Simulation summary

Calculations on Ba2TaSnO6 [P4/mmm, no. 123] (1 + 1 superlattice) with PBE (remark: doubtful: it includes the strain energy of another functional's geometry) yield a heat of formation of -2.52 eV/atom.
With rev-vdW-DF2, we obtain for MgScAu6 [P-6m2, no. 187] (1 + 1 superlattice) (remark: doubtful: it includes the strain energy of another functional's geometry) a heat of formation of -0.51 eV/atom.